Simulation summary

Within DFT-r2SCAN, Ge1 Ir4 Sn1 Zn2 (space group No. 123) is found to have a ρλ along the worst axis of 14.5 ×10⁻¹⁶ Ω m².